formula, symmetry, system, method, remark, result
Ti2TaNi2Al5, "P4/mbm, no. 127", -, r²SCAN+rVV10, -, electronic density of states near the Fermi level (within about 0.4 eV) 0.587 states/eV per atom
CaMnIn4S8, "R3m, no. 160", -, r2SCAN meta-GGA, not the ground state, electronic density of states near the Fermi level (within about 0.4 eV) 0.100 states/eV per atom; degree of spin polarisation around E_F 96.66 %; maximum spin magnetic moment on a single atom 4.461 μ_B
HfTa2WC4, "R3m, no. 160", "vanadium-on-hafnium substitution (site 1 of 2), 25% V", MS0, -, electronic density of states near the Fermi level (within about 0.4 eV) 0.327 states/eV per atom
D022 titanium trialuminide, "I4/mmm, no. 139", -, BEEF-vdW, -, electronic density of states near the Fermi level (within about 0.4 eV) 0.463 states/eV per atom